Task: estimate the r²SCAN result for ScGaAl₂ [P4/mmm, No. 123].
Answer: G-modulus 73 GPa and Young modulus 173 GPa

Task: estimate the r²SCAN result for Mn₃RhPd₂ [C2/m, No. 12].
Answer: G-modulus 66 GPa and Young modulus 171 GPa